DFT results

crystal & space group & case & theory & remark & result \\
\hline
ordered Hf₀.₅Ti₀.₅GeO₄ & I4̄m2 & substitutional Ga impurity at the Ge site (site 1 of 2), 1 in 4 & LDA & - & net spin moment of the cell 0.942 μB; largest spin moment on one atom 0.092 μB \\
BaO₆SnZr₂ & Pmm2 & substitutional Bi impurity at the Sn site, 1 in 4 & AM05 & - & net spin moment of the cell 1 μB; largest spin moment on one atom 0.433 μB \\
Ruddlesden–Popper Sr3Ti2O7 & I4/mmm & neutral Ti vacancy, 24-atom cell & r²SCAN & - & net spin moment of the cell 4 μB; largest spin moment on one atom 0.728 μB \\
ordered InSe₀.₇₅S₀.₂₅ & P3m1 & substitutional Hg impurity at the In site (site 3 of 4), 1 in 16 & PBE+D3(BJ) & doubtful: the moment doesn't fit the electron count, so bands are partly filled on this k-mesh & net spin moment of the cell 0.553 μB; largest spin moment on one atom 0.031 μB \\
Ba2SrSn3O9 & P-3m1 & neutral Sn vacancy (site 1 of 2), 30-atom cell & LDA & - & net spin moment of the cell 4 μB; largest spin moment on one atom 0.568 μB \\
HgMg₂SeTe₂ & I4̄m2 & neutral Mg monovacancy, under +2.4% of biaxial strain in the (001) plane (on the ordered crystal's own axes), 30-atom cell & r²SCAN & doubtful: the moment doesn't fit the electron count, so bands are partly filled on this k-mesh & net spin moment of the cell 1.247 μB; largest spin moment on one atom 0.144 μB \\
chalcopyrite GeP₂Zn & I4̄2d & neutral Zn monovacancy, 40-atom cell & r²SCAN & doubtful: the moment doesn't fit the electron count, so bands are partly filled on this k-mesh & net spin moment of the cell 1.153 μB; largest spin moment on one atom 0.095 μB \\
ordered Sc₀.₂₅Al₀.₂₅Ga₀.₅N & R3m & neutral Ga monovacancy (site 2 of 2), under +0.8% of biaxial strain in the (0001) plane, 32-atom cell & SCAN & doubtful & net spin moment of the cell 3 μB \\